Computed values

## TbPtSb [F-43m]
r2SCAN with HSE06 band edges results
p-type pinning level above the valence band edge: -1.45 eV
n-type Fermi-level limit below the conduction band edge: -0.58 eV

## monoclinic zirconium(IV) oxide, interstitial F complexed with interstitial F
PBE0 results
remark: the host may rearrange around F_i–F_i(0)
charge-state transition level (0/2-) referenced to the VBM: 2.59 eV

## L12 Pd3Sc [Pm-3m, No. 221], neutral missing Pd atom, Pd-rich
DFT-r2SCAN results
ΔEf without atomic relaxation: 1.83 eV
change in net magnetic moment: 0.0 μB

## Al4P6S18 [C2, No. 5], S-site Cl, site 4c at 0.08 0.02 0.76
r2SCAN+rVV10 with HSE06 band edges results
remark: further charges may be stable
charge-state transition level (+/-) referenced to the VBM: 1.80 eV
charge-state transition level (+/-) under the CBM: 1.40 eV

## garnet Y3Al5O12, Ge interstitial migration, q=+2
DFT-r2SCAN results
E_mig along [1 1 -1]: 0.91 eV
upper bound to the energy barrier for migration in three dimensions: 1.07 eV

## zinc-blende GaAs [F-43m], As on Ga's site next to C on As's site
DFT-r2SCAN results
lowest calculated energy vs. the NN pair (charge +1, separation 4.7 Å): -0.03 eV

## Mg3SeS2 [Immm, No. 71], S-on-Se antisite, in the growth that favours it most
r2SCAN with HSE06 band edges results
defect formation energy at the valence band maximum (q = +1): -0.12 eV
defect formation energy at the valence band maximum (q = 0): -0.02 eV

## AgCuIn2S4 [I-42m], N on S's site
DFT-HSE06 results
remark: further charges may be stable
charge-state transition level (0/-) referenced to the VBM: 0.66 eV
charge-state transition level (0/-) under the CBM: 0.42 eV

## CuLa3GeS7 [P6_3, No. 173], neutral missing Cu atom, Cu-rich
DFT-r2SCAN results
E_form: 1.7 eV

## AgMg2GaTe4 [I-42m], (110) surface, ending in AgGaTe2 over Te, from the bulk band edges
DFT-HSE06 results
electron affinity χ: 3.8 eV

## zincblende indium monophosphide [F-43m, No. 216], P-site S complexed with interstitial H
DFT-r2SCAN results
charge-state transition level (2+/0) referenced to the VBM: 0.54 eV

## Mg2SiO4 (dimagnesium silicate) [P-3m1, No. 164], Mg-site Li, site 3f at 0.5 0 0.5, in the growth that favours it most
r2SCAN with HSE06 band edges results
remark: further charges may be stable
defect formation energy at the valence band maximum (q = 0): 1.50 eV
defect formation energy at the valence band maximum (q = -1): 3.38 eV

## In3(PO4)2 [I-43d], (100) surface, ending in 0.5 In (out of 3 In) over half a plane of O, P, 2 O, 2.5 In (out of 3 In) and 2 O, from the bulk band edges
DFT-r2SCAN results
valence band maximum below the vacuum level: 6.7 eV

## C14 Laves phase Fe2Ti, (10-10) slab, outermost layer Ti2Fe, subsurface 2 Fe
DFT-r2SCAN results
displacement of surface titanium atoms away from the middle of the slab: -0.15 Å
displacement of surface iron atoms away from the middle of the slab: 0.09 Å

## antiperovskite NiFe3N, (111) slab, outermost layer a half-occupied layer of N, subsurface Fe3Ni
DFT-r2SCAN results
specific surface energy: 2.0 J/m2

## MgP2 [P4_32_12, No. 96], (100) slab, outermost layer P, subsurface P and Mg
DFT-r2SCAN results
mean of the two principal surface stresses (tension positive): 0.9 N/m

## AuPt2Ba6 [P-31m, No. 162]
r2SCAN+rVV10 results
E_exf: 31.6 meV Å⁻²
exfoliation energy: 192 meV/atom
monolayer DOS at EF: 0.79 per eV per atom
single-layer work function Φ: 2.65 eV
monolayer total magnetic moment: 0.87 μB per formula unit

## AlMgLa3S7 [P6_3, No. 173], (11-20) slab, outermost layer La, subsurface LaS2
DFT-r2SCAN results
unoccupied surface-state depth (Ec − Ess): 0.16 eV
mean of the two principal surface stresses (tension positive): 0.3 N/m

## Mg3TeO6 (magnesium orthotellurate) [R-3, No. 148], O-site Cl, site 18f at 0.03 0.2 0.4
DFT-HSE06 results
charge-state transition level (+/0) referenced to the VBM: 4.15 eV
charge-state transition level (+/0) under the CBM: 0.95 eV
charge-state transition level (0/-) referenced to the VBM: 4.25 eV
charge-state transition level (0/-) under the CBM: 0.85 eV

## Sb2S6O21 [P-1, No. 2], O-site N, site 2i at 0.38 0.09 0.09, in the growth that favours it most
r2SCAN+rVV10 with HSE06 band edges results
defect formation energy at the valence band maximum (q = +1): 2.71 eV
defect formation energy at the valence band maximum (q = 0): 3.27 eV
defect formation energy at the valence band maximum (q = -1): 4.67 eV

## wurtzite aluminium nitride [P6_3mc, No. 186], missing N atom
DFT-HSE06 results
charge-state transition level (0/-) referenced to the VBM: 4.77 eV
charge-state transition level (0/-) under the CBM: 0.83 eV
charge-state transition level (-/2-) referenced to the VBM: 5.44 eV
charge-state transition level (-/2-) under the CBM: 0.16 eV

## fcc rhodium monohydride, (100) slab, outermost layer RhH, subsurface RhH
DFT-r2SCAN results
displacement of surface rhodium atoms away from the middle of the slab: -0.09 Å
displacement of surface hydrogen atoms away from the middle of the slab: 0.20 Å

## Ru0.133Ga0.867As [F-43m, No. 216], configurationally random alloy
DFT-r2SCAN results
formation enthalpy: -0.3 eV per atom

## wurtzite beryllium monoxide, Be-site B complexed with O-site F
DFT-r2SCAN results
remark: B_Be–F_O can rearrange into a lower defect
lowest calculated energy vs. the NN pair (charge +2, separation 2.72 Å): -0.27 eV
lowest calculated energy vs. the NN pair (charge +2, separation 3.15 Å): -0.36 eV
lowest calculated energy vs. the NN pair (charge +2, separation 3.16 Å): -0.35 eV
lowest calculated energy vs. the NN pair (charge +2, separation 3.83 Å): -0.45 eV